DFT results

## O-covered Ru(0001) at a coverage of 15.9 O atoms/nm², starting from the clean surface, 0.76 nm² cell
r²SCAN+rVV10 results
remark: from a provisional projection
mean O-Ru ICOHP (added O bonded to 3 Ru, in an hcp hollow): -3.59 eV
mean O-Ru bond order ICOBI (added O bonded to 3 Ru, in an hcp hollow): 0.49